{"formula": "InTaO4", "sg": "P2/c", "case": "on the lattice of GdTaO4", "xc": "r2SCAN", "lowest optical phonon at the zone centre (negative if imaginary) [cm⁻¹]": 91.74}
{"formula": "potarite (HgPd)", "case": "+1.5% biaxial strain in the (001) plane", "xc": "PBE", "lowest optical phonon at the zone centre (negative if imaginary) [cm⁻¹]": 113.2}
{"formula": "ordered In₀.₅Ga₀.₅S", "sg": "P6̄m2", "case": "at 0.5 GPa", "xc": "PBE+D3(BJ)", "lowest optical phonon at the zone centre (negative if imaginary) [cm⁻¹]": 23.44}
{"formula": "Sc3In2N5", "sg": "I4/mmm", "xc": "PET-OMAD-S (machine-learned potential)", "lowest optical phonon at the zone centre (negative if imaginary) [cm⁻¹]": 104.2}